DFT results

hexagonal MoTe2 (molybdenum ditelluride) (space group P-6m2, hexagonal) by rVV10 → electron band mass 0.59 m_0
tetragonal Al2 Cr1 Mn1 (space group P4mm, tetragonal), (110) surface, d_slab = 10.2 Å by r2SCAN → electronic DOS in a window of about ±0.2 eV centered on the Fermi energy 0.624 states/eV per atom
orthorhombic Cs2 Pd1 S2 (space group Cmc21, orthorhombic), Pd-site Pt (Pt_Pd), 16.7% Pt doping by HSE06 → cell length a 3.708 Å, unit-cell parameter b 12.71 Å, length of lattice vector c 12.86 Å, average distance from the dopant site to its 4 nearest neighbors 2.386 Å, volumetric strain based on volume per atom -0.053 %
monoclinic Ca1 Cd2 Cs2 S4 (space group C2/m, monoclinic), (010) surface, d_slab = 6.3 Å by HSE12 (remark: doubtful: the cell's symmetry or starting geometry may have kept it from a lower structure) → EA 2.2 eV
tetragonal Al6 Sc1 Ti1 (space group P4/mmm, tetragonal), Al-site Si (Si_Al) (next to 8 Al, 2 Sc and 2 Ti), substituted fraction x = 1/24 by PET-OMAD-S (machine-learned potential) → ΔE_sub 0.1 eV
triclinic ordered In0.5Al0.5As0.25Sb0.75 (space group P1, triclinic) by r²SCAN+SOC → electron band mass 0.07 m_0
tetragonal I4 S1 Tl6 (space group P4/mnc, tetragonal), neutral Tl monovacancy (V_Tl) (site 1 of 2), 44-atom simulation cell by HSE06 → computed largest gap near E_F 2.050 eV, largest on-site spin moment 0.216 μB [experiment: undoped I4 S1 Tl6 (P4/mnc): band gap = 2.1 eV]
monoclinic Ir1 Ni1 Y2 (space group P21/m, monoclinic) by PET-OMat-S (machine-learned potential) → bulk modulus B_0 90 GPa